First-principles data

When SnGeSi5C (I-4, No. 82) is calculated with PBE0, the energy of mixing from Ge2Si5C and Sn2Si5C in the I-4 structure is -16.63 meV/atom.